planar-constrained hexagonal h-GaN with 8.33% of the cations replaced by In, in-plane cell vectors of the wurtzite phase's (0001) plane scaled by -1% biaxial strain, one special quasi-random Ga44In4N48 cell by r²SCAN+rVV10 -> volume per cation site 22.98 Å³, c/a ratio 1.658, mean in-plane stress (positive if tensile) -22.6 GPa